When monoclinic V2Ca3O8 (C2/m, no. 12) is calculated with PBEsol, the average electron effective mass is 1.92 m₀.
We ran LDA on Ge substituting for In (site 1 of 3) in Sc2In3GaN6 (P3m1) (1 in 9) (remark: doubtful: it includes the strain energy of another functional's geometry) and found that its substitution energy is 0.8 eV.
We ran PBEsol on the neutral point defect V_Se in tetragonal CdBeSe2 (P-4m2, no. 115) (supercell size: 32 atoms, reference: pure elements) and found that its ΔE_f is 2.5 eV.
We ran PBEsol on the (0 1 0) orthorhombic RuMo2Nb3 surface (Cmmm, no. 65) (t_film = 20.2 Å) and found that its work function Φ is 4.5 eV.
When the point defect P_Te (2-fold site) in monoclinic Al5Sb3Te3 (Pm, no. 6) (1/9 substitution) is calculated with r²SCAN, the lattice constant a is 4.269 Å, the cell length b is 12.85 Å, the length of lattice vector c is 6.169 Å, the average distance from the impurity site to the 2 nearest atoms is 2.326 Å and the ΔV_atom/V_atom is -1.077 %.
When a neutral O interstitial in In6AlP5Sb2 (P1) (28-atom cell, from the pure elements) is calculated with PBEsol, the ΔE_f is -2.6 eV.
We ran PBEsol on the (110) surface of ScPd5Zn4 (P4/mmm) (9.0 Å film) and found that its specific surface energy is 1.2 J/m².
When the neutral point defect V_Si (next to 2 Mo, 6 Si, 2 Ta and 2 Ti) in orthorhombic TaMo2TiSi4 (Pmm2, no. 25) (supercell size: 32 atoms, reference: pure elements) is calculated with rSCAN (remark: doubtful: it includes the strain energy of another functional's geometry), the ΔE_f is 1.8 eV.
We ran HSE06 on the (1 0 0) monoclinic AgPdF4 surface (C2/m, no. 12) (t_film = 10.7 Å) and found that its DOS within ~0.2 eV of E_F is 0.118 states/eV per atom.
When the (010) surface of Tl3ClBr2 (Immm) (13.0 Å film) is calculated with PET-OMAD-S (machine-learned potential), the specific surface energy is 0.1 J/m².
We ran BEEF-vdW on Ga substituting for Zn in LiZnCl3 (Cmc21) (1 in 6) and found that its total magnetization of the cell is 1 Bohr magnetons and its largest atomic spin magnetic moment is 0.353 Bohr magnetons.
When tetragonal AlRu4Sc2Mg (P4/mmm, no. 123) is calculated with AM05, the DOS within ~0.4 eV of E_F is 1.003 states/eV per atom.
When Ag substituting for Pd in Ca2PdCuP2 (P-6m2) (1 in 4) is calculated with MS-PBEl (remark: doubtful: it includes the strain energy of another functional's geometry), the substitution energy is 0.8 eV.
When monoclinic Zn2Y4Ge2AsN7 (Cm, no. 8) (two solute atoms near each other) is calculated with PBEsol (remark: doubtful: the reference from which the result counts may be unsound), the pair association energy (negative favors association) is 3.883 eV.
When orthorhombic Ru5Mo2W (Fmm2, no. 42) is calculated with HISS, the average volume per atom is 14 Å³/atom.
We ran PET-MAD-S 1.6 (machine-learned potential) on the (110) surface of Hf2Zr2N3 (C2/m) (9.2 Å film) and found that its specific surface energy is 2.5 J/m².
We ran rev-vdW-DF2 on a sheet of HfZr2TiS8 (P2) (2 layers) and found that its calculated smallest direct gap is 0.674 eV.
When Fr5HF4 (I4/m) is calculated with PBEsol, the average volume per atom is 29 Å³/atom.
When the point defect In_Ge in monoclinic Mg2Ge2PAs3 (C2, no. 5) (1/8 substitution) is calculated with r2SCAN+D3(BJ)-ATM+SOC, the calculated maximum gap around the Fermi energy is 1.312 eV and the calculated energy gap between occupied and unoccupied states is 0.000 eV.
When the (0 0 1) monoclinic Pd2Pt4V surface (C2/m, no. 12) (t_film = 12.2 Å) is calculated with HSE06, the DOS within ~0.2 eV of E_F is 0.834 states/eV per atom.
When rhombohedral Mn2SrBaF12 (R-3m, no. 166) is calculated with AM05, the largest atomic spin magnetic moment is 2.610 Bohr magnetons.
When the point defect Si_In in orthorhombic NbInO4 (Pnc2, no. 30) (1/4 substitution) is calculated with r²SCAN, the total magnetization of the cell is 1 Bohr magnetons and the largest atomic spin magnetic moment is 0.417 Bohr magnetons.
When tetragonal GaHfSc2 (P4/mmm, no. 123) is calculated with PET-MAD-S 1.6 (machine-learned potential), the second-order elastic constant C44 is 72.72 GPa, the Hill-averaged Poisson ratio is 0.273, the longitudinal wave velocity of the polycrystalline aggregate is 4.405 km s⁻¹, the transverse elastic wave velocity in the polycrystal is 2.461 km s⁻¹ and the elastic Debye temperature θ_D is 295.5 K.
We ran BEEF-vdW on the (11-20) trigonal Y3PS2 surface (P-3m1, no. 164) (t_film = 7.8 Å) (remark: doubtful: it includes the strain energy of another functional's geometry) and found that its specific surface energy is 1.3 J/m².
We ran PET-OMat-S (machine-learned potential) on Zn substituting for Al in BaAgAlH6 (F-43m) (1 in 4) and found that its substitution energy is 1.0 eV.
We ran rVV10 on a neutral Rb interstitial in RbTaSBr4 (C2) (28-atom cell, from the pure elements) and found that its ΔE_f is -0.7 eV.
When a 2D slab of hexagonal ZnSnSeTe (P63mc, no. 186) (number of layers: 1) is calculated with LDA, the calculated smallest direct gap is 1.632 eV.
We ran PBEsol on cubic PdPS (P213, no. 198) and found that its softest optical mode frequency at q = 0 (negative if unstable) is 115.6 cm^-1.
We ran PBEsol on the point defect Ga_Sn (site 2 of 2) in trigonal Sn3Ca9O2 (P-3m1, no. 164) (1/6 substitution) (remark: doubtful: the moment doesn't fit the electron count, so bands are partly filled on this k-mesh) and found that its total magnetization of the cell is 0.750 Bohr magnetons and its largest atomic spin magnetic moment is 0.088 Bohr magnetons.
When the point defect Cl_S in hexagonal TiS (P-6m2, no. 187) (1/27 substitution) is calculated with MS-PBEl, the DOS within ~0.4 eV of E_F is 0.272 states/eV per atom.
When the point defect Ru_Ti in ilmenite-type TiMgO3 (1/14 substitution) is calculated with AM05 (remark: doubtful), the calculated maximum gap around the Fermi energy is 1.349 eV. In the lab, undoped TiMgO3 (R-3) shows a band gap of 3.7 eV (298 K).
When the neutral point defect V_Se in tetragonal CdBa2Se2F2 (P-4m2, no. 115) (supercell size: 28 atoms, reference: pure elements) is calculated with PBEsol, the ΔE_f is 2.9 eV.